Calculations on the (11-1) surface of Y2Ir2Ga (space group C2/c) with DFT-r2SCAN yield a work function φ of 3.4 eV. Calculations on alpha-Ge3N4 with r2SCAN+rVV10, without spin-orbit coupling, at 300 K yield a m*_DOS,e of 0.26 m₀ and a m*_DOS,h of 5.97 m₀. Calculations on a (100) slab of ThC2 (space group I4/mmm) with r2SCAN+rVV10 yield a work function φ of 2.3 eV. In experiments on ThC2 (C2/c), the work function is 3.5 eV (thermionic). With r2SCAN+rVV10, we obtain for a (111) slab of Zr2TaGe2 (space group P4/mbm) a work function φ of 4.2 eV. Calculations on a (10-10) slab of Cu5Si (space group P-62m) with DFT-r2SCAN yield a work function φ of 4.7 eV. Calculations on the (110) surface of Cr2Mn3Ga (space group P4/mmm) with DFT-r2SCAN yield a surface energy γ of 1.3 J/m2. Calculations on Tb2(CN2)3 (space group R-3c) with DFT-HSE06 (remark: 4f levels left out) yield a calculated bandgap energy of 5.2 eV. With r2SCAN+rVV10, we obtain for a neutral Mg vacancy defect (Vac(Mg)) in Ba3Mg2Bi4 (space group C2/m) a change in total supercell magnetisation on introducing a vacancy of 0.00 μB. With DFT-r2SCAN, we obtain for a (001) slab of LaSb3O9 (space group Cmcm) a surface energy γ of 1.3 J/m2. Calculations on a (111) slab of cubic double perovskite Ba2ZnUO6 with r2SCAN+rVV10 (remark: edges about 1.2 eV deeper on a face of like energy) yield an electron affinity (semilocal DFT) of 2.78 eV and a VBM depth below vacuum (semi-local functional) of 4.71 eV. Calculations on Sr3Mg2O5 (space group Immm) with DFT-r2SCAN yield a magnetization M of 0.0 μ_B/atom. Calculations on Zr3TiO8 (space group I-42m) with G0W0 from r2SCAN yield a quasi-particle gap from single-shot GW of 5.52 eV. Calculations on ZnTc2O8 (space group P-3m1) with rev-vdW-DF2 yield an average volume per atom of 16 Å3/atom. With DFT-r2SCAN, we obtain for CaTeO4 (space group Pbcn) a static ε_r of 9. Calculations on a (001) slab of La2GaN (space group Cmcm) with DFT-r2SCAN yield a work function φ of 2.3 eV. Calculations on pyrite-type MgO2 with DFT-r2SCAN yield an average volume per atom of 9 Å3/atom. With DFT-r2SCAN, we obtain for a (10-10) slab of Ba6SnSbN2 (space group P-6m2) a surface energy γ of 0.4 J/m2. With DFT-r2SCAN, we obtain for Zr3GeO8 (space group I-42m) a depth of the electron polaron state below the conduction band minimum of 1.30 eV, an E_ST (electron) of 0.50 eV and an energy level below the CBM of an electron self-trapped on Zr of 1.30 eV. Calculations on CaPdIn (space group P-62m) with DFT-r2SCAN yield an enthalpy of formation of -0.7 eV atom⁻¹. Calculations on MgCN2 (space group R-3m) with DFT-r2SCAN yield a calculated bandgap energy of 4.3 eV. Calculations on BaPbO2 (space group C2/c) with a learned potential, on slabs that it relaxed and DFT didn't yield a Wulff-averaged surface energy from slabs optimized by a machine learning interatomic potential without DFT relaxation of 0.45 J/m2, a fractional contribution of the dominant facet family to the Wulff surface area, using MLFF-relaxed rather than DFT-relaxed slabs of 30 %, an equilibrium morphology flatness from MLFF-optimised slabs without DFT re-optimisation of 1.2, an elongation of the equilibrium crystal shape from slabs relaxed with a machine-learned potential rather than DFT of 1.17 and a Wulff shape sphericity (MLIP-relaxed slabs, no DFT relaxation) of 0.899. Calculations on Hf6Al7 (space group R-3m) with DFT-r2SCAN yield a bulk elastic modulus of 125 GPa. With r2SCAN+rVV10, we obtain for SrCuZnAs2 (space group P3m1) (no spin) a shear modulus G of 27.8 GPa and a Young modulus of 73.4 GPa. Calculations on HgZn8Fe3(PO4)8 (space group P-1) with r2SCANh yield a calculated electronic band gap E_g with SOC included of 2.23 eV, a ρ of 4.29 g cm⁻³ and a formation energy with respect to competing phases of 43 meV per atom.